Computed values

Compound	System	Theory	Remark	¹⁷O quadrupolar coupling constant C_Q [MHz]
non-crystalline In–Ga–Zn oxide with [In]:[Ga]:[Zn] = 5:1:6	O atom (bonded to 2 In, 1 Ga and 1 Zn at 1.95 to 2.21 Å), defect-free, quenched sample 4	HSE06 on r²SCAN geometries	such values missed their lab check; a learned potential made the glass	1.01